- bare W(110) slab, reaction Mo(C6H6)2 → C12H11Mo* + H* (by C-H scission) at a full inhibitor layer of butanethiol (bound by BuSH → C4H9* + S* + ½ H2; 2.7 per nm²), less one molecule per cell,, 1.48 nm² cell: optB88-vdW//r2SCAN+rVV10 (remark: not checked against measurements; a spectator ligand has slipped on or left its metal; a structure isn't fully relaxed; other bonds change too; the inhibitors move aside, over an unknown barrier) reaction energy to the adsorbed products, relative to the separated reactants -2.72 eV